* Hg3BiClI2 [Pm]: HSE calculated bandgap energy 0.25 eV
* CdInGaTe2S2 [P1]: r²SCAN mean atomic volume 29.2 Å3/atom
* CaPbF6 [Fm-3m], at 8 GPa: G0W0+BSE ground-state direct-exciton binding energy 3.006 eV, lowest dipole-allowed exciton energy 5.902 eV, index of refraction at 589 nm (excitons included) 1.451
* In5Al2As4P3 [R3m], +6.75% shear strain between [1-100] and [0001]: HSE calculated minimum direct energy gap 0.979 eV, strain energy per atom 11.74 meV per atom, σ_shear 2.201 GPa